1. non-crystalline Ga-Zn oxide of metal composition Ga:Zn = 1:5, Zn atom (bonded to 4 O; 2.88 Å from the defect) at interstitial H (charge -1; as a hydroxyl; nearest metals Zn at 2.5 Å, Zn at 2.5 Å, Zn at 2.6 Å, Zn at 2.6 Å and Zn at 2.9 Å): LAK on r2SCAN geometries (remark: such values missed their lab check; a learned potential made the glass; it may ionize in a larger cell; metals trap two of the electrons, and in HSE06 such forms are almost never as stable as charge +1; includes a lasting rearrangement of the glass) quadrupole coupling C_Q of ⁶⁷Zn -7.8 MHz
2. amorphous mixed oxide of indium, gallium and zinc in the atomic proportions 1:1:2, Zn atom (bonded to 4 O; 3.94 Å from the defect) at an O vacancy holding one H (charge +1; as H on metal; the missing O was bonded to 1 Ga and 2 Zn; nearest metals Ga at 1.9 Å, Zn at 1.9 Å, Zn at 2.5 Å, Ga at 3.3 Å and Zn at 3.4 Å): r2SCAN (remark: such values missed their lab check; a learned potential made the glass) quadrupole coupling C_Q of ⁶⁷Zn -26.5 MHz, field-gradient asymmetry η 0.50